Q: What does PBEsol ΔSCF on r²SCAN+rVV10 geometries give for an N atom (in BClH3N2; bonded to H, B and N) of the adsorbed product of the step N-BCl2* + N2H4 → N-BCl(NHNH2)* + HCl (earlier: BCl3 binds at N-H and loses Cl as HCl) on β-Si₃N₄(0001) termination carrying 6.0 NH₂ + 6.0 NH per nm² (coverage 0.67 per nm²) (remark: its lab check passed, but had no case like this; the product may have lower forms)?
A: The N 1s binding energy (referenced to the vacuum level of the adsorbate-free surface, calibrated to one measured line) is 403.48 eV and the binding energy offset of the nitrogen 1s photoemission peak from the substrate's own peak is 2.93 eV.